Computed values

formula	symmetry	system	functional	remark	smallest-magnitude principal value of the ⁹¹Zr hyperfine tensor [MHz]	⁹¹Zr hyperfine interaction tensor eigenvalue of second-largest magnitude [MHz]	zirconium-91 principal hyperfine coupling (largest in magnitude) [MHz]
monoclinic ZrO2	P21/c	vanadium (V, which isn't a vacancy) on Zr's site, charge +2, spin 1/2, about C1 symmetry, nucleus: Zr with 7 O at 2.01 to 2.32 Å, 2.15 Å from the atom with the most spin	HSE	hardly checked against measurements for such a metal; a lower, rearranged state exists; the isotropic part is numerically unsure by about 3 MHz; the isotropic part lacks core polarization	11.0	12.0	13.0